Task: estimate the MS-B86bl result for Hf2PtSi2 (P4/mbm).
Answer: density of states within about 0.4 eV of the Fermi level 0.368 states/eV per atom

Q: What does r2SCAN give for Mg2Ni3As (R-3m)?
A: The density of states within about 0.4 eV of the Fermi level is 0.473 states/eV per atom.

Task: estimate the PBEsol result for a neutral Ta vacancy (next to 12 Co and 4 Ta) in TiTa3Co8 (P-4m2) (24-atom cell).
Answer: density of states within about 0.4 eV of the Fermi level 1.421 states/eV per atom, spin polarisation near the Fermi level -4.68 %, net spin moment of the cell 1.786 μB and largest spin moment on one atom 0.138 μB

Task: estimate the r2SCAN result for Li on the Pd site (site 3 of 3) in Y3Pd2Cu (P-3m1, No. 164) (1 in 12).
Answer: density of states within about 0.4 eV of the Fermi level 0.633 states/eV per atom

Q: What does PBEsol give for Zn on the Al site in Nb2Al (I4/mcm, No. 140) (1 in 16)?
A: The density of states within about 0.4 eV of the Fermi level is 0.716 states/eV per atom.

Task: estimate the HSE06 result for a neutral Ti-on-Mo antisite (next to 6 Mo and 2 Ti) in TiMo8 (I4/mmm) (27-atom cell).
Answer: density of states within about 0.4 eV of the Fermi level 0.457 states/eV per atom

Q: What does MS0 give for Pb on the Sb site in Zr3Ti3GaSb2 (P-62m, No. 189) (1 in 6)?
A: The density of states within about 0.4 eV of the Fermi level is 0.602 states/eV per atom.

Q: What does r²SCAN+D3(BJ) give for Bi substituting for Te (site 3 of 3) in In2Sb2Se3Te3 (P1) (1 in 9)?
A: The density of states within about 0.4 eV of the Fermi level is 0.261 states/eV per atom.

Q: What does r2SCAN give for La5Sn3Br (P63/mcm, No. 193)?
A: The density of states within about 0.4 eV of the Fermi level is 0.769 states/eV per atom.

Task: estimate the HSE06 result for Li on the Cu site in BaCu2Al3 (P6/mmm, No. 191) (1 in 12).
Answer: density of states within about 0.4 eV of the Fermi level 0.292 states/eV per atom

Task: estimate the HSE06 result for the neutral O self-interstitial in La6SnO12 (R-3, No. 148) (38-atom cell).
Answer: density of states within about 0.4 eV of the Fermi level 0.604 states/eV per atom

Q: What does HSE06 give for a neutral Ga vacancy (5-fold site) in La2CuZn4Ga3 (P-4m2, No. 115) (30-atom cell)?
A: The density of states within about 0.4 eV of the Fermi level is 0.406 states/eV per atom.

Task: estimate the optB88-vdW result for Ga substituting for Al in ZrNiCuAl (F-43m) (1 in 8).
Answer: density of states within about 0.4 eV of the Fermi level 0.469 states/eV per atom

Task: estimate the LDA result for Si on the Al site (14-fold site) in NpFe4Al8 (I4/mmm, No. 139) (12.5% Si) (remark: doubtful).
Answer: density of states within about 0.4 eV of the Fermi level 1.055 states/eV per atom, spin polarisation near the Fermi level -54.76 %, net spin moment of the cell 1.042 μB and largest spin moment on one atom 3.404 μB

Task: estimate the r²SCAN+rVV10 result for Ge substituting for Mn in AlB2-type MnB2 (P6/mmm) (1 in 8) (remark: not the ground state).
Answer: density of states within about 0.4 eV of the Fermi level 0.357 states/eV per atom, spin polarisation near the Fermi level 48.77 %, net spin moment of the cell 22.89 μB and largest spin moment on one atom 3.499 μB

Q: What does TM give for a neutral In vacancy (next to 12 Cu and 4 In) in HfCu8In3 (P3m1, No. 156) (36-atom cell)?
A: The density of states within about 0.4 eV of the Fermi level is 0.308 states/eV per atom.

Q: What does HSE06 give for Nb2Pt3S6Se4 (P3m1, No. 156)?
A: The density of states within about 0.4 eV of the Fermi level is 0.225 states/eV per atom.

Task: estimate the PBEsol result for Sn on the In site in Ba2SrIn (P4/mmm, No. 123) (10% Sn).
Answer: density of states within about 0.4 eV of the Fermi level 1.130 states/eV per atom

Task: estimate the r²SCAN+SOC result for TaSb (P213, No. 198).
Answer: density of states within about 0.4 eV of the Fermi level 0.640 states/eV per atom

Q: What does HSE12s give for Ca2HfIr3 (P63/mmc, No. 194)?
A: The density of states within about 0.4 eV of the Fermi level is 0.491 states/eV per atom.

Task: estimate the HSE06 result for Zr5TaAsN5 (Cm, No. 8) (close pair).
Answer: density of states within about 0.4 eV of the Fermi level 0.273 states/eV per atom

Q: What does r2SCAN give for Mn6Cu5AuGa6 (P-62m, No. 189) (far pair)?
A: The density of states within about 0.4 eV of the Fermi level is 0.446 states/eV per atom, the spin polarisation near the Fermi level is -53.87 %, the net spin moment of the cell is 44.63 μB and the largest spin moment on one atom is 3.883 μB.

Task: estimate the PBEsol result for Sc4PtCu2Ga (R-3m, No. 166).
Answer: density of states within about 0.4 eV of the Fermi level 0.692 states/eV per atom

Q: What does OFR2 give for Cu substituting for Zn in La6CoZn2 (P-62m) (1 in 6)?
A: The density of states within about 0.4 eV of the Fermi level is 1.232 states/eV per atom.